Simulation summary

- zinc-blende CdTe, Se substitutional on Te (Se$_{\mathrm{Te}}$): r2SCAN+rVV10 QTAIM charge of the Se atom with the defect in the 0 charge state -0.82 e